{"formula": "(001)-oriented Te surface", "sg": "Pm-3m, No. 221", "case": "9.5 Å thick film", "xc": "HSE06", "remark": "doubtful", "density of states within about 0.2 eV of the Fermi level [states/eV per atom]": 0.542}
{"formula": "(100)-oriented Ni2Fe3Mn2 surface", "sg": "C2/m, No. 12", "case": "4.9 Å thick film", "xc": "PBEsol", "remark": "not the ground state", "density of states within about 0.2 eV of the Fermi level [states/eV per atom]": 1.471, "spin polarisation near the Fermi level [%]": -4.80, "largest spin moment on one atom [μB]": 2.682}
{"formula": "(100)-oriented HfNiAs2 surface", "sg": "P4/nmm, No. 129", "case": "5.7 Å thick film", "xc": "HSE06", "density of states within about 0.2 eV of the Fermi level [states/eV per atom]": 0.360}
{"formula": "PdTaTe2", "sg": "P21/c, No. 14", "case": "free-standing 2D crystal, 2 ML", "xc": "HSE06+D3(BJ)", "remark": "doubtful", "density of states within about 0.2 eV of the Fermi level [states/eV per atom]": 0.274}
{"formula": "(101)-oriented Sn4AuPt surface", "sg": "P4/mmm, No. 123", "case": "7.6 Å thick film", "xc": "AM05", "remark": "doubtful", "density of states within about 0.2 eV of the Fermi level [states/eV per atom]": 0.384}
{"formula": "Cu2MoBr6", "sg": "R-3", "xc": "r2SCAN+D3(BJ)", "density of states within about 0.2 eV of the Fermi level [states/eV per atom]": 0.567, "spin polarisation near the Fermi level [%]": 98.62, "largest spin moment on one atom [μB]": 1.986}
{"formula": "Nb2Se", "sg": "P4/nmm, No. 129", "case": "free-standing 2D crystal, 2 ML", "xc": "r2SCAN-L", "density of states within about 0.2 eV of the Fermi level [states/eV per atom]": 0.625}
{"formula": "(100)-oriented Ga2Pt2Ca surface", "sg": "P4/nmm, No. 129", "case": "8.2 Å thick film", "xc": "HISS+SOC", "density of states within about 0.2 eV of the Fermi level [states/eV per atom]": 0.363}
{"formula": "ordered Ta0.5Nb0.5N", "sg": "P-6m2, No. 187", "xc": "r2SCAN", "density of states within about 0.2 eV of the Fermi level [states/eV per atom]": 0.045}
{"formula": "TiNb2Ru3", "sg": "P-3m1", "case": "(10-10) surface, 7.6 Å film", "xc": "r2SCAN+SOC", "density of states within about 0.2 eV of the Fermi level [states/eV per atom]": 0.761}
{"formula": "(110)-oriented AlAg4Au5 surface", "sg": "P4/mmm, No. 123", "case": "4.2 Å thick film", "xc": "r2SCAN+rVV10", "density of states within about 0.2 eV of the Fermi level [states/eV per atom]": 0.321}
{"formula": "(001)-oriented Al8Ru surface", "sg": "I4/mmm, No. 139", "case": "7.8 Å thick film", "xc": "LDA", "remark": "doubtful", "density of states within about 0.2 eV of the Fermi level [states/eV per atom]": 0.361}
{"formula": "(100)-oriented NiPdGeSi surface", "sg": "Pmn21, No. 31", "case": "8.3 Å thick film", "xc": "r2SCAN", "density of states within about 0.2 eV of the Fermi level [states/eV per atom]": 0.408}
{"formula": "Al2AuTi3", "sg": "P4/mmm, No. 123", "xc": "r2SCAN+SOC", "density of states within about 0.2 eV of the Fermi level [states/eV per atom]": 0.877}
{"formula": "Zr4N5", "sg": "C2/m", "case": "(001) surface, 6.8 Å film", "xc": "HSE06", "density of states within about 0.2 eV of the Fermi level [states/eV per atom]": 0.195}
{"formula": "La2PTe", "sg": "R3m", "case": "(11-20) surface, 17.0 Å film", "xc": "BEEF-vdW", "density of states within about 0.2 eV of the Fermi level [states/eV per atom]": 0.655}